Calculated properties

Cs3IO5 [Cmcm, no. 63]
functional: self-consistent phonons (a learned potential corrected by r2SCAN, on DFT's structure as the potential relaxed it when warm)
lowest static phonon frequency among unit-cell-doubling modes at room temperature from SCPH using an r²SCAN-corrected interatomic potential: -11 1/cm
static frequency of the lowest-lying zone-centre optic mode at room temperature by SCPH with an interatomic potential corrected to the r2SCAN level: 42 1/cm
static ω_min in the supercell (SCPH, r2SCAN-corrected ML potential, T = 300 K): -11 1/cm
σ^A (300 K, SCPH, r²SCAN-corrected ML potential): 0.28